r2SCAN meta-GGA run on (100)-oriented NbMo₇ surface (space group P4/mmm), terminated by 4 Mo over NbMo₃ and, on the other side, terminated by NbMo₃ over 4 Mo finished: avg. surface energy γs = 2.98 J m⁻², half the trace of the mean surface stress tensor (tensile positive) = 3.0 N/m
r2SCAN meta-GGA run on (130)-oriented LuAP surface (space group Imma), terminated by half a layer of LuO over O finished: avg. surface energy γs = 1.62 J m⁻², energy of the lowest unoccupied surface state below the CBM = 0.59 eV, half the trace of the mean surface stress tensor (tensile positive) = 1.1 N/m
r2SCAN meta-GGA run on SrPdSi3 (space group I4mm), (101) surface, ending in half a plane of Sr over Si finished: avg. surface energy γs = 1.01 J m⁻², half the trace of the mean surface stress tensor (tensile positive) = 1.3 N/m
r2SCAN meta-GGA run on (010)-oriented ordered ScIn₀.₂₅Al₀.₇₅ surface (space group Pmma), terminated by InAl over 2 Sc and, on the other side, terminated by 2 Sc over 2 Al finished: avg. surface energy γs = 1.50 J m⁻², half the trace of the mean surface stress tensor (tensile positive) = 1.5 N/m
r2SCAN meta-GGA run on (110)-oriented ordered PbZr₀.₅Ti₀.₅O₃ surface (space group I4mm), terminated by ZrTiO₄ over Pb₂O₂ and, on the other side, terminated by Pb₂O₂ over ZrTiO₄ finished: avg. surface energy γs = 0.89 J m⁻², half the trace of the mean surface stress tensor (tensile positive) = 1.7 N/m
r2SCAN meta-GGA run on (110)-oriented Sc₅Si₂Te surface (space group I4/mcm), terminated by Sc₂Te₂ over 2 Sc and, on the other side, terminated by 2 Sc over Si finished: avg. surface energy γs = 1.32 J m⁻², half the trace of the mean surface stress tensor (tensile positive) = 1.5 N/m
r2SCAN meta-GGA run on (0001)-oriented Sc₂Fe₃Si surface (space group P6₃/mmc), terminated by Si over Sc and, on the other side, terminated by Sc over 3 Fe finished: avg. surface energy γs = 2.17 J m⁻², half the trace of the mean surface stress tensor (tensile positive) = 2.4 N/m
r2SCAN meta-GGA run on (110)-oriented Mg₄Ir₇As₆ surface (space group Im-3m), terminated by Mg₂IrAs₂ over 2 Ir and, on the other side, terminated by 2 Ir over 2 As finished: avg. surface energy γs = 1.33 J m⁻², half the trace of the mean surface stress tensor (tensile positive) = 0.5 N/m
r2SCAN meta-GGA run on (101)-oriented NdMgSn surface (space group I4/mmm), terminated by Mg over Nd and, on the other side, terminated by Nd over Sn finished: avg. surface energy γs = 1.26 J m⁻², half the trace of the mean surface stress tensor (tensile positive) = 0.5 N/m
r2SCAN+rVV10 run on (01-18)-oriented ordered Mg₀.₅Zn₀.₅Se surface (space group R3m), terminated by MgZnSe₂ over MgZnSe₂ finished: avg. surface energy γs = 0.57 J m⁻², half the trace of the mean surface stress tensor (tensile positive) = 0.3 N/m
r2SCAN meta-GGA run on Ag2ZnSnS4 (space group I-4), (001) surface, ending in half a plane of AgZn over 2 S finished: avg. surface energy γs = 0.64 J m⁻², half the trace of the mean surface stress tensor (tensile positive) = -0.1 N/m
r2SCAN+rVV10 run on (001)-oriented indium(III) antimonide-IV surface (space group Cmcm), terminated by InSb over In and, on the other side, terminated by In over Sb finished: avg. surface energy γs = 0.46 J m⁻², half the trace of the mean surface stress tensor (tensile positive) = 0.7 N/m
r2SCAN+rVV10 run on AgInTeSe (space group Cc), (110) surface, ending in Se over In, Se and In and, on the other side, ending in Ag over Te finished: avg. surface energy γs = 0.43 J m⁻², half the trace of the mean surface stress tensor (tensile positive) = 0.1 N/m
r2SCAN meta-GGA run on (10-11)-oriented Ba₇Al₁₃ surface (space group P-3m1), terminated by Al over Al and Ba and, on the other side, terminated by Al over Ba finished: avg. surface energy γs = 0.65 J m⁻², half the trace of the mean surface stress tensor (tensile positive) = 0.1 N/m
r2SCAN meta-GGA run on (101)-oriented Tb₂FeGa₈ surface (space group P4/mmm), terminated by Ga over Ga and Tb and, on the other side, terminated by Ga over Tb finished: avg. surface energy γs = 1.28 J m⁻², half the trace of the mean surface stress tensor (tensile positive) = 1.5 N/m
r2SCAN meta-GGA run on (110)-oriented TmMn₁₂ surface (space group I-4m2), terminated by 2 Mn over 2 Mn and 2 Mn and, on the other side, terminated by TmMn₂ over 2 Mn finished: avg. surface energy γs = 1.74 J m⁻², half the trace of the mean surface stress tensor (tensile positive) = 0.8 N/m
r2SCAN+rVV10 run on (110)-oriented ZnIn₂SnSb₄ surface (space group I-42m), terminated by ZnSnSb₂ over Sb and, on the other side, terminated by Sb over 2 In finished: avg. surface energy γs = 0.60 J m⁻², half the trace of the mean surface stress tensor (tensile positive) = 0.4 N/m
r2SCAN meta-GGA run on (021)-oriented KV₄O₁₀ surface (space group Cmcm), terminated by 2 O (out of 3 O) over V and, on the other side, terminated by O (out of 3 O) over O finished: avg. surface energy γs = 0.78 J m⁻², half the trace of the mean surface stress tensor (tensile positive) = 1.2 N/m
r2SCAN meta-GGA run on (101)-oriented SrCu₂GeSi surface (space group I4mm), terminated by half a layer of Sr over Cu and Ge and, on the other side, terminated by half a layer of Sr over Cu and Si finished: avg. surface energy γs = 1.10 J m⁻², half the trace of the mean surface stress tensor (tensile positive) = 1.1 N/m
r2SCAN meta-GGA run on (101)-oriented Ca₂MgIr₄Ge₃ surface (space group P-4m2), terminated by 2 Ca over IrGe and, on the other side, terminated by MgIr over IrGe finished: avg. surface energy γs = 1.40 J m⁻², half the trace of the mean surface stress tensor (tensile positive) = 1.1 N/m
r2SCAN+rVV10 run on (001)-oriented Ga₂AlAsTe₃ surface (space group Cm), terminated by half a layer of Ga over Te finished: avg. surface energy γs = 0.50 J m⁻², half the trace of the mean surface stress tensor (tensile positive) = 0.0 N/m
r2SCAN meta-GGA run on (011)-oriented Zr₃NiIr₂GaAl₂ surface (space group Amm2), terminated by half a layer of Ga over ZrNiAl and, on the other side, terminated by half a layer of Ga over Ir finished: avg. surface energy γs = 2.10 J m⁻², half the trace of the mean surface stress tensor (tensile positive) = 0.9 N/m
r2SCAN meta-GGA run on ScIr3B4 (space group P63/m), (0001) surface, ending in B over ScIr3B3 and, on the other side, ending in ScIr3B3 over B finished: avg. surface energy γs = 2.50 J m⁻², half the trace of the mean surface stress tensor (tensile positive) = 3.0 N/m
r2SCAN meta-GGA run on (110)-oriented Y₄Si₃ surface (space group I-43d), terminated by half a layer of Si over YSi finished: avg. surface energy γs = 1.47 J m⁻², half the trace of the mean surface stress tensor (tensile positive) = 0.1 N/m